Q: What does MS-B86bl give for the Rb2AgRhCl6(110) surface in Fm-3m (7.0 Å thick film)?
A: The E_vac − E_VBM is 5.99 eV.

Task: estimate the r2SCAN+D3(BJ) result for ZrHf2Se3S3 in Cm.
Answer: formation enthalpy -1.73 eV/atom

Q: What does PET-OMAD-S (machine-learned potential) give for TaVPt6 in Pmm2?
A: The atomic volume is 14.9 Å^3/atom.

Q: What does MEAM (force field) give for Mn2Fe3 in C2/m?
A: The frequency of the lowest Γ-point optical mode (negative values denote imaginary frequencies) is 114.3 1/cm.

Q: What does HSE06 hybrid DFT give for a (11-20)-oriented film of NbInS2 (thickness ≈ 8 Å, Ta substituted for the outermost Nb)?
A: The electron work function is 4.05 eV.

Task: estimate the r2SCAN+SOC result for Ti substituting for Zr (13-fold site) in Zr6RuBi2 in P31m (1 in 18).
Answer: density of electronic states g(E) within roughly 0.4 eV on either side of the Fermi level 0.876 states/eV per atom

Task: estimate the r2SCAN+D3(BJ) result for a 2D sheet of Hf3Ti2S4Se6 in Cm (2-layer slab).
Answer: E_vac − E_VBM 5.81 eV

Q: What does MACE-MPA-0 (machine-learned potential) give for the Pb4CdTe5(100) surface in C2/m (3.9 Å thick film)?
A: The surface energy γ is 0.24 J/m2.

Task: estimate the PBEsol+SOC result for a neutral Cu-on-Li antisite in LiSr2CuO4 in P4/mmm (32-atom cell).
Answer: calculated occupied-unoccupied gap 0.000 eV

Q: What does DFT (PBEsol) give for the (11-20) surface of Nb2V2CN3 in P3m1 (5.8 Å film)?
A: The density of electronic states g(E) within roughly 0.2 eV on either side of the Fermi level is 0.679 states/eV per atom, the spin polarization near the Fermi level is 24.89 % and the maximum local spin moment is 0.602 μB.

Q: What does rVV10 give for neutral W_Mo (site 2 of 2) in WTiMo2S8 in P3m1 (36-atom supercell, referenced to the pure elements)?
A: The defect formation energy is 0.18 eV.

Q: What does r2SCAN meta-GGA give for a neutral Zn-on-Sb antisite in CsTlZn2Sb2 in P-3m1 (24-atom cell, from the pure elements)?
A: The defect formation energy is 2.12 eV.

Q: What does DFT-LDA give for the TlSe-type In0.5Ga0.5Se(100) surface (8.1 Å thick film)?
A: The electron work function is 5.15 eV.

Q: What does PET-OMat-S (machine-learned potential) give for Ni8CuAu2 in C2/m?
A: The formation enthalpy is 0.06 eV/atom.

Task: estimate the HSE12 result for the diaspore-type HGaO2(010) surface (5.9 Å thick film).
Answer: calculated VBM–CBM gap 5.30 eV
When HGaO2 (α, Pnma) is measured, the optical gap is 5.27 eV (direct allowed transition, sol-gel dip-coated film on quartz, UV-VIS absorption).

Task: estimate the PET-MAD-S 1.6 (machine-learned potential) result for Au2In2Bi in Cmc21 (remark: without LO-TO splitting).
Answer: maximum zone-center phonon frequency (no LO-TO splitting) 145 1/cm